pyrite-type MgTe2
functional: PBEsol+SOC
mean electron effective mass: 0.40 m_e

C7H11NO4 (#4), P = 2 GPa
functional: HSE06+D3(BJ)
remark: doubtful
mean electron effective mass: 3.35 m_e